Computed values

We ran r²SCAN on the W_Ru-O_i pair in ruthenium in P6₃/mmc (96-atom host supercell, defects separated by 1.92 Å, no host atom adjacent to both, 3 ruthenium atoms next to the oxygen) (remark: not checked against measurements; the interaction reaches far, so further shells and periodic images may matter) and found that its Eb (positive if bound) is 0.378 eV.

When the pair of substitutional Si on the Al site and off-centre substitutional O on the Ni site in nickel monoaluminide in Pm3̄m (CsCl-type, 108-site supercell, r = 2.63 Å (lattice-site spacing 2.48 Å), sharing 1 host neighbour(s), O environment 3 Al, 1 Ni) is calculated with r²SCAN (remark: not checked against measurements; may include binding to the vacancy beside O), the Eb (positive if bound) is -0.271 eV.

We ran RPBE on r²SCAN+rVV10 geometries on single Ca atom on freestanding monolayer 1H-MoSe₂ with an O_Se substitutional defect in the upper face (remark: the same calculation in r2SCAN+rVV10 missed its lab check) and found that its binding strength at the deepest site, measured from the isolated atom (positive if bound) is 1.45 eV, its saddle-point energy for passing through, measured from the free-atom limit is 2.61 eV, its most favorable site energy, adatom on the perfect sheet as reference is -1.01 eV and its transition-state energy for passing through the sheet, relative to an adatom on the pristine sheet is 3.05 eV.

When the Mn-P pair (Mn on Cu's site and P on Cu's site) in Cu in Fm-3m (108-site supercell, 3.59 Å apart, on lattice sites 3.57 Å apart, sharing 4 host neighbours) is calculated with PBEsol on rescaled r²SCAN geometries (remark: the same calculation in r2SCAN missed its lab check on indium's pairs in Cu and Ag), the Eb (positive if bound) is -0.031 eV.